## OH-covered a-SiO2 with 4.1 OH nm⁻², reaction O-SiMe(OMe)2* + H2O → O-SiMe(OH)(OMe)* + MeOH (co-reactant's ligand exchange; following O-H* + SiMe(OMe)3 → O-SiMe(OMe)2* + MeOH; the grafted Si is bonded to one O of the surface), surface cell area 1.45 nm²
r2SCAN+rVV10 results
remark: one patch of a glass that a learned potential made
Bader charge of the reacting Si atom at the transition state: 3.25 e